Computed values

compound  space group  functional  magnetic moment per atom [μ_B/atom]
Ca8Nb7SbO24(O2)4  P1  DFT-r2SCAN  0.00
O11 P4 Zn1  P-1  DFT-r2SCAN  0.00
La1 P2 Pd3  C2/m  DFT-r2SCAN  0.00
Ba16 Se32 Si1 Ti7  Cm  HSEsol  0.00
cubic TiAl3  -  DFT-r2SCAN  0.00
Cu1 F1 S1  P-1  DFT-r2SCAN  0.00
Br1 Cu1 Gd1  P-3m1  r2SCAN+rVV10  0.00
ordered Ba0.875Sr0.125Zn2O3  Fmmm  r2SCANh  0.00